First-principles data

formula  symmetry  system  theory  remark  result
Al$_{3}$Nb$_{2}$  No. 12  (100) slab, t$_{film}$ = 10.4 Å  r2SCAN meta-GGA  -  density of states N(E) averaged over approximately E$_{F}$ ± 0.2 eV 0.466 states/eV per atom
Hg$_{3}$STe$_{2}$  No. 44  (100) slab, t$_{film}$ = 6.7 Å  vdW-DF-cx  doubtful: it includes the strain energy of another functional's geometry  specific surface energy 0.28 J/m²